Calculated properties

Calculations on a Ga atom (bonded to 4 O at 1.83 to 1.88 Å) in amorphous In-Ga-Zn-O (In:Ga:Zn = 1:4:1) (no defects, quench #3) with r2SCAN with semicore states (remark: such values missed their lab check; a learned potential made the glass) yield a ⁷¹Ga quadrupolar coupling constant C_Q of 29.2 MHz.
Calculations on a Ga atom (bonded to 4 O; to 5 O without the defect; 2.16 Å from the defect) at an O vacancy (charge 0; the missing O was bonded to 2 In and 2 Ga; nearest metals Ga at 1.0 Å, Ga at 2.2 Å, In at 2.2 Å, In at 2.8 Å and Ga at 3.2 Å) in amorphous In-Ga oxide (In:Ga = 1:5) with LAK on r2SCAN geometries (remark: such values missed their lab check; a learned potential made the glass) yield a ⁷¹Ga quadrupolar coupling constant C_Q of 21.7 MHz.
With LAK on r2SCAN geometries, we obtain for a Ga atom (bonded to 4 O at 1.82 to 1.87 Å) (the higher in coupling of 2 such) in non-crystalline Ga2O3 (no defects, quench #5) (remark: such values missed their lab check; a learned potential made the glass) a ⁷¹Ga quadrupolar coupling constant C_Q of 26.0 MHz.
With HSE06 on r2SCAN geometries, we obtain for a Ga atom (bonded to 5 O; 2.18 Å from the defect) at an O vacancy holding one H (charge +1; as H on metal; the missing O was bonded to 2 Ga and 1 Zn; nearest metals Ga at 1.8 Å, Ga at 2.2 Å, Zn at 2.4 Å, Ga at 2.9 Å and Ga at 3.1 Å) in amorphous Ga-Zn-O with Ga:Zn = 5:1 (remark: such values missed their lab check; a learned potential made the glass) a ⁷¹Ga quadrupolar coupling constant C_Q of 25.6 MHz.
Calculations on a Ga atom (bonded to 5 O; 2.96 Å from the defect) at interstitial H (charge -1; as a hydroxyl; nearest metals Ga at 2.4 Å, Ga at 2.6 Å, In at 2.7 Å, Ga at 2.9 Å and In at 2.9 Å) in amorphous In-Ga-O with In:Ga = 1:2 with HSE06 on r2SCAN geometries (remark: such values missed their lab check; a learned potential made the glass; metals trap two of the electrons, and in HSE06 such forms are almost never as stable as charge +1; includes a lasting rearrangement of the glass) yield a ⁷¹Ga quadrupolar coupling constant C_Q of 15.7 MHz.
With r2SCAN, we obtain for a Ga atom (bonded to 4 O; 2.24 Å from the defect) at interstitial H (charge -1; as H on metal; nearest metals Ga at 1.7 Å, Zn at 1.8 Å, Ga at 2.2 Å, Zn at 3.0 Å and Ga at 3.1 Å) in amorphous Ga-Zn oxide (Ga:Zn = 2:1) (remark: such values missed their lab check; a learned potential made the glass; usually not the lowest form at this charge) a ⁷¹Ga quadrupolar coupling constant C_Q of -14.1 MHz and an EFG asymmetry parameter η of 0.43.
Calculations on a Ga atom (bonded to 5 O at 1.86 to 2.17 Å) in amorphous In-Ga-O with In:Ga = 1:1 (no defects, quench #8) with LAK on r2SCAN geometries (remark: such values missed their lab check; a learned potential made the glass) yield a ⁷¹Ga quadrupolar coupling constant C_Q of -15.1 MHz.
Calculations on a Ga atom (neighbours O at 1.88, 1.90 and 1.90 Å; H at 1.53 Å; nearest metal Ga at 3.06 Å; 1.53 Å from the defect) at interstitial H (charge -1; as H on metal; nearest metals Ga at 1.5 Å, Ga at 2.4 Å, Ga at 2.8 Å, Ga at 3.1 Å and Ga at 3.3 Å) in amorphous In-Ga-Zn-O (In:Ga:Zn = 2:3:1) with HSE06 on r2SCAN geometries (remark: such values missed their lab check; a learned potential made the glass; usually not the lowest form at this charge; includes a lasting rearrangement of the glass) yield a ⁷¹Ga quadrupolar coupling constant C_Q of -36.4 MHz and an EFG asymmetry parameter η of 0.42.
With r2SCAN, we obtain for a Ga atom (bonded to 4 O; 3.84 Å from the defect) at an O vacancy (charge +2; the missing O was bonded to 2 Ga and 1 Zn; nearest metals Zn at 2.5 Å, Ga at 2.9 Å, Ga at 2.9 Å, Zn at 2.9 Å and Ga at 3.1 Å) in amorphous Ga-Zn-O with Ga:Zn = 1:1 (remark: such values missed their lab check; a learned potential made the glass; includes a lasting rearrangement of the glass) a ⁷¹Ga quadrupolar coupling constant C_Q of -18.2 MHz and an EFG asymmetry parameter η of 0.82.